Calculated properties

PET-OMat-S (machine-learned potential) gives orthorhombic CuInPI in I2$_{1}$2$_{1}$2$_{1}$, no. 24 (ε$_{biax}$ = -1.5% in the (100) plane) an energy relative to the unstrained cell of 1.813 meV/atom and a mean in-plane stress, positive in tension of -0.704 GPa.
PET-OMat-S+D3(BJ) (machine-learned potential) gives hexagonal ordered AlSe$_{0.5}$S$_{0.5}$ in P$\bar{6}$m2, no. 187 (ε$_{biax}$ = +1.6% in the (0001) plane) an energy relative to the unstrained cell of 4.387 meV/atom and a mean in-plane stress, positive in tension of 1.865 GPa.
LDA predicts that orthorhombic TiSi$_{2}$O$_{6}$ in C222, no. 21 (-1.6% uniaxial strain parallel to [010]) has an energy relative to the unstrained cell of 0.949 meV/atom and a uniaxial stress, positive in tension of -1.207 GPa.
rigid-ion Morse (force field) predicts that monoclinic scandium aluminate in C2/m, no. 12 (-2.25% uniaxial strain parallel to [100]) has an energy relative to the unstrained cell of 3.406 meV/atom and a uniaxial stress, positive in tension of -4.329 GPa.
PBE predicts that trigonal Ag$_{8}$Cu$_{7}$Al in P3m1, no. 156 (+1.5% uniaxial strain parallel to [11$\bar{2}$0]) has an energy relative to the unstrained cell of 0.571 meV/atom and a uniaxial stress, positive in tension of 0.940 GPa.
PBE gives tetragonal tungsten(VI) oxide in P$\bar{4}$2$_{1}$m, no. 113 (biaxially strained by +1.5% in the (001) plane, cell otherwise fixed) (remark: doubtful) an energy relative to the unstrained cell of 5.924 meV/atom.
MACE-MPA-0 (machine-learned potential) predicts that orthorhombic Fe$_{2}$CuNi$_{5}$ in Pmmm, no. 47 (biaxially strained by +1% in the (001) plane, cell otherwise fixed) has an energy relative to the unstrained cell of 2.974 meV/atom and a mean in-plane stress, positive in tension of 4.098 GPa.
PET-MAD-S 1.6 (machine-learned potential) predicts that ZrTiPt2Si4 in Pm (+0.75% biaxial strain in the (010) plane) has an energy relative to the unstrained cell of 0.795 meV/atom and a mean in-plane stress, positive in tension of 1.155 GPa.
MACE-MPA-0 (machine-learned potential) gives tetragonal Au$_{3}$Cu$_{2}$Ag$_{3}$ in P$\bar{4}$m2, no. 115 (ε$_{biax}$ = +1.5% in the (001) plane) an energy relative to the unstrained cell of 1.769 meV/atom and a mean in-plane stress, positive in tension of 1.068 GPa.
PBEsol gives trigonal magnesium orthosilicate in P$\bar{3}$m1, no. 164 (ε$_{biax}$ = +3% in the (10$\bar{1}$0) plane) an energy relative to the unstrained cell of 14.65 meV/atom and a mean in-plane stress, positive in tension of 7.211 GPa.
PBE+D3(BJ) predicts that monoclinic TaMoS$_{4}$ in C2/m, no. 12 (uniaxially strained by +3% along [010], zero transverse strain) has an energy relative to the unstrained cell of 9.489 meV/atom and a uniaxial stress, positive in tension of 5.692 GPa.
MACE-MPA-0 (machine-learned potential) gives monoclinic TaWC$_{2}$ in C2/m, no. 12 (ε$_{biax}$ = -0.75% in the (001) plane) an energy relative to the unstrained cell of 2.359 meV/atom and a mean in-plane stress, positive in tension of -4.726 GPa.